DFT results

crystal, case, functional, remark, result
"*RuF₅ → *RuF₄ + *F on NH*-precovered Ru(0001), 7.9 NH* nm⁻²", 1.02 nm² cell, r2SCAN+rVV10//rev-vdW-DF2, "the same calculation in rev-vdW-DF2 missed its lab check on clean surfaces' barriers; the layer rearranges into a higher form than its reference, and a lower one may exist", "ETS − EIS, with the adsorbed reactant as initial state 0.66 eV; transition-state energy relative to the gas-phase reactant -4.16 eV; difference in gas-referenced transition-state energy between the covered and clean surfaces (covered − clean) 0.36 eV"
SiHCl₃* → SiCl₃* + H* step on Si-terminated CoSi₂(111) at an acetylacetonate (acac) precoverage of 3.4 nm⁻², "1.49 nm² cell, acac: acetylacetonate", RPBE//rev-vdW-DF2, "the layer rearranges into a lower form than its reference; the layer has a lower arrangement that the search missed; counts from the reactant's rearranged layer; the barrier may be too low, as DFT didn't follow the whole path; a lower path may have been missed; the reactant is unbound in this method, so this means little", "ETS − EIS, with the adsorbed reactant as initial state 2.98 eV"
reaction Rh(CH2CHCHCH2)(Cp)* → Rh(CH2CHCHCH2)* + (Cp)* on Rh(211) precovered with 11.2 H per nm², 1.78 nm² cell, rev-vdW-DF2, this method missed its lab check on clean surfaces' barriers, "ETS − EIS, with the adsorbed reactant as initial state 0.32 eV; transition-state energy relative to the gas-phase reactant -2.52 eV"
reaction IrCp(CO)2* → Ir(cyclo[CCHCHCHCH])(CO)2* + H* on Ir(111) precovered with 5.6 CO per nm², 1.61 nm² cell, r2SCAN+rVV10//rev-vdW-DF2, "the same calculation in rev-vdW-DF2 missed its lab check on clean surfaces' barriers; an adsorbate's ring lies on the surface, and has nearly left its metal", "ETS − EIS, with the adsorbed reactant as initial state 0.58 eV"
reaction Ni(CH2CHCH2)(Cp)* → Ni(CH2CHCH)(Cp)* + H* on Al/Ni-terminated NiAl(110) precovered with 4.3 C2H5 per nm², 0.94 nm² cell, r2SCAN+rVV10//rev-vdW-DF2, "the same calculation in rev-vdW-DF2 missed its lab check on clean surfaces' barriers; the layer rearranges into a higher form than its reference, and a lower one may exist", "ETS − EIS, with the adsorbed reactant as initial state 1.21 eV; transition-state energy relative to the gas-phase reactant 0.55 eV; difference in gas-referenced transition-state energy between the covered and clean surfaces (covered − clean) 0.33 eV"
reaction Cu(hfac)(vtms)* → Cu(CF3C(O)CC(CF3)O)(vtms)* + H* on Al-terminated θ-CuAl2(001) precovered with 5.5 C2H5 per nm², "1.83 nm² cell, hfac: hexafluoroacetylacetonate, vtms: vinyltrimethylsilane, SiC5H12", RPBE//rev-vdW-DF2, "the surface itself rearranges; it may split as it lands; the layer rearranges into a higher form than its reference, and a lower one may exist; the reactant is unbound in this method, so this means little", "ETS − EIS, with the adsorbed reactant as initial state 6.18 eV"
surface reaction NH₃_ads → NH₂_ads + H_ads on C54-type TiSi₂(131) terminated by both Si and Ti atoms (axis convention a < b < c), -, optB88-vdW//rev-vdW-DF2, the same calculation in rev-vdW-DF2 missed its lab check, "ETS − EIS, with the adsorbed reactant as initial state 1.05 eV; transition-state energy relative to the gas-phase reactant -0.42 eV"
the reaction Co(Me-amd)2* → Co(CH3NC(CH3)NCH2)(Me-amd)* + H* on Co/Si-terminated CoSi(100) precovered with 6.4 Cl per nm², "1.56 nm² cell, Me-amd: N,N'-dimethylacetamidinate", optB88-vdW//rev-vdW-DF2, "the same calculation in rev-vdW-DF2 missed its lab check on clean surfaces' barriers; the barrier may be far too high, as the path may not begin at the reactant's lowest pose; the surface itself rearranges; the layer rearranges into a higher form than its reference, and a lower one may exist; the barrier may be too low, as DFT didn't follow the whole path", "ETS − EIS, with the adsorbed reactant as initial state 0.98 eV; transition-state energy relative to the gas-phase reactant -1.91 eV"